PBEsol on rescaled r2SCAN geometries predicts that the Al-F pair (Al on Cu's site and F on Cu's site) in Cu (space group Fm-3m) (108-site supercell) (remark: not checked against measurements; only an order of magnitude, with no vibrational entropy) has a log₁₀ K_pair at 100 °C (dilute-limit equilibrium ratio of pair concentration to the product of isolated-solute concentrations, all per host atom) of 5.7 and a log₁₀ K_pair at 400 °C (dilute-limit equilibrium ratio of pair concentration to the product of isolated-solute concentrations, all per host atom) of 3.0. PBEsol on rescaled r2SCAN geometries predicts that the defect pair of interstitial hydrogen and off-center fluorine substituting for aluminum in Al (space group No. 225) (108-atom host supercell) (remark: not checked against measurements; takes r2SCAN's k-mesh correction, which is too large for this functional; may include binding to the vacancy beside F; the interaction reaches far, so further shells and periodic images may matter; only an order of magnitude, with no vibrational entropy) has a log₁₀ K_pair at 100 °C (dilute-limit equilibrium ratio of pair concentration to the product of isolated-solute concentrations, all per host atom) of 5.3 and a log₁₀ K_pair at 400 °C (dilute-limit equilibrium ratio of pair concentration to the product of isolated-solute concentrations, all per host atom) of 3.1.